Computed values

TlCdAsCl6 (P312, no. 149) / r²SCAN+rVV10 / electron mass (in the ab plane) 1.6 m_e / electron mass (along c) 0.88 m_e
KCaAsS4 (P21/m) / r²SCAN+rVV10 / electron mass (along b) 0.48 m_e / electron mass (at 11° from the normal to the ab plane) 1.6 m_e / electron mass (at 11° from a) 2.0 m_e
K3Bi3SnO8 (R-3m, no. 166) / DFT-r2SCAN / electron mass (in the ab plane) 0.39 m_e / electron mass (along c) 2.1 m_e
HgCdGeSe4 (I-4) / r²SCAN+rVV10 / electron mass (in the ab plane) 0.12 m_e / electron mass (along c) 0.15 m_e
C5H5CoN2S2 (P21/c, no. 14) / r²SCAN+rVV10 / electron mass (at 6° from c) 2.3 m_e / electron mass (at 6° from the normal to the bc plane) 14 m_e / electron mass (along b) 25 m_e
TlCaO2Cl (P21/m) / DFT-r2SCAN / electron mass (at 14° from the normal to the ab plane) 0.55 m_e / electron mass (along b) 0.72 m_e / electron mass (at 14° from a) 0.75 m_e
BaGa2B2O7 (Cmcm, no. 63) / DFT-r2SCAN / electron mass (along c) 0.39 m_e / electron mass (along b) 0.48 m_e / electron mass (along a) 0.49 m_e
MoO2IBr (Cc, no. 9) / r²SCAN+rVV10 / electron mass (along c) 0.29 m_e / electron mass (normal to the bc plane) 1.8 m_e / electron mass (along b) 6.4 m_e